DFT results

* clean m-HfO2(-111), surface Hf atom (bonded to 6 O and 2 H, and to B of the adsorbate; 1.3 Å below the adsorbate-free surface's top heavy atom) beside reacted B2H6 (rearranged), areal coverage of 0.76 per square nanometer: r²SCAN on r²SCAN+rVV10 geometries (remark: other products may be lower) ground-state partial charge on Hf from Bader analysis 2.62 e, Bader charge on Hf in the core-hole state, including the charge of the hole 2.73 e